DFT results

vacuum-separated HfO2 (100) slab containing 8 cation planes and constructed from the tetragonal structure (space group P42/nmc), indices for (a, b, c) = (3.6, 3.6, 5.2) Å, substitutional NH on O sites, 3 per 37 Å² on each side by r2SCAN+rVV10 (remark: not checked against measurements; it may have no barrier to the lower form; sensitive to the arrangement of H; only metastable) => abs. face-to-face vacuum-level offset 0.00 eV